Computed values

PET-MAD-S 1.6 (machine-learned potential) predicts that a neutral Ge antisite on the Ga site (GeGa) (4-fold site) in Sr2Zn4Ga3Ge in C222, #21 (relative to the pure elements, supercell of 30 atoms) has a ΔEf of 0.14 eV. PET-OMat-S (machine-learned potential) gives VWSn in I4/mmm, #139 a mean atomic volume of 18.3 Å³ per atom.